Calculated properties

With r2SCAN on HSE06 geometries, we obtain for a Sc dopant on an Al site complexed with a B dopant on an Al site (Sc_Al–B_Al) in wurtzite AlN (charge -1, spin 1/2, about C1 symmetry, nucleus: Al with 4 N at 1.90 to 1.94 Å, 2.84 Å from the atom with the most spin) (remark: the isotropic part lacks core polarization) an isotropic ²⁷Al hyperfine coupling a of 25.3 MHz and an axial ²⁷Al hyperfine coupling b (A∥ = a + 2b) of 7.98 MHz. Calculations on a Be dopant on an Al site (Be_Al) in sapphire (Al2O3) (charge +1, spin 1, about C1 symmetry, nucleus: Al with 6 O at 1.84 to 2.02 Å, 1.98 Å from the atom with the most spin) with DD-PBE0 on HSE06 geometries (remark: the isotropic part lacks core polarization) yield an isotropic ²⁷Al hyperfine coupling a of -12.0 MHz and an axial ²⁷Al hyperfine coupling b (A∥ = a + 2b) of -0.48 MHz.